Sc₂ZrCo₉ (#166), (01-12) slab
functional: r²SCAN
work function: 3.99 eV

chalcopyrite CuBSe₂
functional: r²SCANh
volume: 16.9 Å³ per atom